Calculated properties

Calculations on HgGaCl4 in P-1 (-1.2% uniaxial strain along [100]) with DD-PBE0 yield a calculated energy gap of 5.0 eV.